Computed values

At the PET-OMat-S (machine-learned potential) level, CoFePd3Ni3 [P4mm] shows a mean atomic volume of 12.7 Å³/atom.

According to DFT-r2SCAN, TiV2NiSi2 [R-3m] has a density of electronic states g(E) within roughly 0.4 eV on either side of the Fermi level of 0.908 states/eV per atom.